Computed values

Calculations on a nanosheet of orthorhombic Sb$_2$Se$_3$ (1 layer) with PBE0@PBE yield a theoretical minimum direct band gap of 2.008 eV. Experiment gives bulk Sb2Se3 (orthorhombic, Pnma) a smallest direct gap of 1.17 eV (298 K).

With DFT (PBEsol), we obtain for HfZrO$_4$ (Pmmn) a theoretical minimum direct band gap of 4.135 eV.